Task: estimate the DFT (r2SCAN) result for monoclinic La3ONSe2 [C2/m].
Answer: number of electrons in occupied 2p states per N atom 3.9, N 2p-band center vs. VBM (occupied states) -0.82 eV, number of electrons in occupied 4p states per Se atom 4.7 and Se 4p-band center vs. VBM (occupied states) -1.51 eV